DFT results

fluorinated beta-Ga2O3(010), 11.6 F/nm², reaction Ga(Me2amd)2* + F* → Ga vacancy + GaF(Me2amd)2(g) (Me2amd = N,N'-dimethylacetamidinate) at a top Ga atom (originally bonded to 3 F and 2 O), surface unit cell of 1.37 nm²; RPBE//r2SCAN+rVV10 (remark: not checked against measurements; a state may be metastable; the surface is metastable, as it has a lower form); energy required for desorption of the etch product: 1.06 eV
adsorbate-free wurtzite ZnO(10-10), reaction Zn(CF3COO)2* + 2 H* (on O) → Zn vacancy holding 2 H + Zn(CF3COO)2(g) at a top Zn atom (originally bonded to 3 O), surface unit cell of 1.34 nm²; r2SCAN+rVV10 (remark: not checked against measurements; a state may be metastable); energy required for desorption of the etch product: 4.30 eV
α-AlF3 (01-12) surface with one additional AlF3 unit on it, reaction AlCl2* + F* → AlFCl2(g) at the added Al atom (originally bonded to 5 F), surface unit cell of 1.92 nm²; rev-vdW-DF2//r2SCAN+rVV10 (remark: not checked against measurements; a state may be metastable); energy required for desorption of the etch product: 2.61 eV
HfF4(100) with one added HfF4 unit, reaction Hf* + 4 F* → HfF4(g) at the added Hf atom (originally bonded to 6 F), 1.52 nm² cell; r2SCAN+rVV10 (remark: not checked against measurements); energy required for desorption of the etch product: 2.12 eV
(10-14) NiCl2, reaction Ni(TMEDA)* + 2 Cl* → Ni vacancy + NiCl2(TMEDA)(g) (TMEDA = tetramethylethylenediamine) at a top Ni atom (originally bonded to 5 Cl), surface unit cell of 1.44 nm²; RPBE//r2SCAN+rVV10 (remark: not checked against measurements); energy required for desorption of the etch product: 0.15 eV
(01-12) InF3, reaction In(Me2amd)2* + F* → In vacancy + InF(Me2amd)2(g) (Me2amd = N,N'-dimethylacetamidinate) at a top In atom (originally bonded to 6 F), surface unit cell of 1.17 nm²; r2SCAN+rVV10 (remark: not checked against measurements; a state may be metastable); energy required for desorption of the etch product: 4.05 eV
fluorinated (111) facet of bixbyite In2O3 carrying 3.4 F per square nanometre, reaction In(Me2amd)* + 2 F* → In vacancy + InF2(Me2amd)(g) (Me2amd = N,N'-dimethylacetamidinate) at a top In atom (originally bonded to 3 O and 3 F), surface unit cell of 1.78 nm²; ωB97M-V//r2SCAN+rVV10 (remark: not checked against measurements; a state may be metastable); energy required for desorption of the etch product: 5.91 eV
β-ZrF4(100) with one additional formula unit of ZrF4, reaction Zr(NMe2)2* + 2 F* → ZrF2(NMe2)2(g) at the added Zr atom (originally bonded to 6 F), surface unit cell of 1.54 nm²; HSE06-D3(BJ)//r2SCAN+rVV10 (remark: not checked against measurements; a state may be metastable); energy required for desorption of the etch product: 2.18 eV